DFT results

Task: estimate the r2SCAN+U+rVV10 shifted to the HSE06 gap result for Na2TlMnCl8 (space group P-1).
Answer: n(0) 1.88, high-frequency relative permittivity 3.55, optical constant n at 589 nm 2.00, Δn (long-wavelength limit) 0.211, birefringence Δn at 589 nm 0.288 and direct-transition absorption onset at α = 1 × 10⁴ cm⁻¹ 2.35 eV

Task: estimate the DFT-r2SCAN result for Fe3CoP4 (space group Pm).
Answer: elastic tensor component C11 387 GPa, elastic tensor component C12 98.8 GPa, elastic tensor component C13 95.8 GPa, elastic tensor component C22 294 GPa, elastic tensor component C23 116 GPa and elastic tensor component C33 388 GPa

Task: estimate the r2SCAN+rVV10 result for LaY2AcSe4 (space group P2/m).
Answer: plasma frequency ω_p 5.04 eV, RMS Fermi velocity 7.48 ×10⁵ m/s, ρ_0 × λ 15.2 ×10⁻¹⁶ Ω m², lowest plasma frequency ω_p 4.95 eV, Drude plasma energy (maximum over directions) 5.19 eV and ρλ product along the best axis 14.3 ×10⁻¹⁶ Ω m²

Task: estimate the r2SCAN shifted to the HSE06 gap result for ZnLi6O4 (space group P42/nmc, #137).
Answer: direct-transition absorption onset at α = 1 × 10⁴ cm⁻¹ 5.54 eV, computed absorption onset relative to the band gap 0.04 eV, direct-transition absorption onset at α = 10 × 10⁴ cm⁻¹ 5.91 eV, direct absorption coefficient at 589 nm 0.00 per μm and ideal solar cell efficiency for a 0.5 μm thick absorber with direct absorption only 0.0 %

Task: estimate the r2SCAN+rVV10 result for Bi2Au3Rb3 (space group R-3m, #166).
Answer: energy above hull (E_hull) 0.0 meV per atom, cohesive energy 2.79 eV/atom, calculated density 7.95 g cm⁻³ and formation energy with SOC -0.375 eV/atom

Task: estimate the DFT-r2SCAN result for ZrCaB4 (space group P6/mmm, #191).
Answer: heat of formation -0.64 eV/atom

Q: What does r2SCAN+rVV10 shifted to the HSE06 gap give for Cs2FeAlSe4 (space group C2)?
A: The 589 nm index of refraction with vibration direction approximately normal to (100) is 2.20, the b-axis refractive index at 589 nm is 2.20 and the n(589 nm) at 3° from c is 2.47.

Q: What does DFT-r2SCAN give for BaLa2CdO5 (space group I4/mcm)?
A: The conduction-band density-of-states effective mass is 1.1 m_0, the 300 K effective density of conduction-band states N_C is 2.8e+19 per cm³, the CB1–CB2 separation is 0.53 eV, the m_h* is 1.7 m_0, the DOS effective mass m*_DOS (holes) is 3.1 m_0 and the 300 K effective density of valence-band states N_V is 1.4e+20 per cm³.

Q: What does r2SCAN+rVV10 give for NpFr2S4 (space group I4/mmm, #139)?
A: The conduction-band density-of-states effective mass is 9.5 m_0, the 300 K effective density of conduction-band states N_C is 7.3e+20 per cm³, the separation between the lowest conduction band and the next one of the same spin is 0.00 eV, the m_h* is 1.5 m_0, the DOS effective mass m*_DOS (holes) is 3.6 m_0 and the 300 K effective density of valence-band states N_V is 1.7e+20 per cm³.

Q: What does DFT-r2SCAN give for PtCuY2Ba2O8 (space group Pnma, #62)?
A: The bulk elastic modulus is 132 GPa.

Task: estimate the DFT-r2SCAN result for PtNi8Zr3 (space group R3m, #160).
Answer: Zr 4d PDOS per atom integrated over occupied states 3.2, occupied Zr 4d band center relative to the Fermi level -2.84 eV, Ni 3d PDOS per atom integrated over occupied states 8.8, occupied Ni 3d band center relative to the Fermi level -2.11 eV, Pt 5d PDOS per atom integrated over occupied states 9.0 and occupied Pt 5d band center relative to the Fermi level -3.48 eV

Q: What does DFT-r2SCAN give for Bi3CuTi5 (space group P63/mcm, #193)?
A: The average volume per atom is 18.7 Å^3/atom.

Q: What does DFT-r2SCAN give for IrBaTl2O6 (space group Pmn21, #31)?
A: The average volume per atom is 14.9 Å^3/atom.

Task: estimate the DFT-HSE06 result for Ce3KBr8 (space group C2/m, #12).
Answer: maximum absolute local magnetic moment on Ce (atomic-sphere integration) 1.30 μB

Q: What does DFT-HSE06 give for AuCsTe (space group Pmma, #51)?
A: The computed E_g (direct) is 1.78 eV, the computed band gap with SOC is 1.65 eV and the computed minimum direct band gap with spin-orbit coupling is 1.65 eV.

Q: What does DFT-r2SCAN give for La2PdPtAu (space group P21/m)?
A: The real part of the dielectric constant at a wavelength of 633 nm is 2.0 and the absorptive part ε_2 of the complex permittivity for 633 nm light is 15.